First-principles data

r2SCAN+rVV10 run on Ti(0001) on B-ended MgB2(0001) (aluminium diboride structure) (remark: this method failed its lab check) finished: work of separation = 8.05 J/m², work of adhesion (at most twice the metal's surface energy) = 4.81 J/m², contact angle = 0 degrees
r2SCAN+rVV10 run on BaAg5 (10-10) [P6/mmm]/TiW (100) [Fd-3m] [bcc (100)] junction finished: work of separation = 2.63 J/m², shortest distance across = 2.63 Å, contact potential = 0.31 eV
r2SCAN+rVV10 run on Mo (110) on an InTaO4 (010) substrate (remark: this method failed a lab check: a work of adhesion's change between two substrates) finished: work of separation = 2.28 J/m², work of adhesion (at most twice the metal's surface energy) = 2.28 J/m², contact angle = 109 degrees
r2SCAN+rVV10 run on Ba2Nb5O9 (001) [P4/mmm]/Ta2Ni (110) [I4/mcm] junction finished: work of separation = 2.99 J/m², shortest distance across = 2.11 Å, contact potential = -0.81 eV
r2SCAN+rVV10 run on Co (0001) on a Ga-terminated Ti2GaC (0001) substrate (remark: this method failed its lab check) finished: work of separation = 3.65 J/m², work of adhesion (at most twice the metal's surface energy) = 3.65 J/m², contact angle = 64 degrees
r2SCAN+rVV10 run on MgO (100) [Fm-3m]/Ba3In2O6 (001) [I4/mmm] junction finished: work of separation = 0.81 J/m², shortest distance across = 2.12 Å, interface dipole = 1.37 eV
r2SCAN+rVV10 run on LaS (100) [Fm-3m]/Y2SiO5 (10-1) [C2/c] junction (remark: this method failed a lab check: work of separation) finished: work of separation = 0.76 J/m²
r2SCAN+rVV10 run on Pt (100) [Fm-3m]/TiTc (100) [Pm-3m] junction finished: work of separation = 5.91 J/m², shortest distance across = 2.51 Å, contact potential = 2.48 eV
r2SCAN+rVV10 run on I4/mmm Ca4P2O(001) on P63/mmc Na3Sb(0001) finished: work of separation = 0.75 J/m², shortest distance across = 2.73 Å, interface dipole = 0.66 eV
r2SCAN+rVV10 run on CuAu (101) on a SrMoO4 (112) substrate (remark: this method failed a lab check: a work of adhesion's change between two substrates) finished: work of separation = 0.67 J/m², work of adhesion (at most twice the metal's surface energy) = 0.67 J/m², contact angle = 121 degrees
r2SCAN+rVV10 run on NiSi2 (110) [Fm-3m]/WO3 (001) [P4/nmm] junction (remark: this method failed a lab check: work of separation) finished: work of separation = 1.17 J/m²
r2SCAN+rVV10 run on F-43m GaP(110) on P212121 BaSiO3(001) finished: work of separation = 0.82 J/m², shortest distance across = 2.02 Å, interface dipole = 2.67 eV